Computed values

Calculations on an O-vacancy defect near the SiO2/Si0.25Ge0.75(001) interface, Si0.25Ge0.75 strain-free (1.4 Å into the amorphous SiO2 from interface 1, total charge 0, reaction: Si-Si + H2 → Si-H + H-Si) with r2SCAN+rVV10 (remark: one path at one site in one model; the products have a lower arrangement; not checked against measurements) yield a formation energy of the final state from the neutral site and gas-phase H2 of 0.67 eV.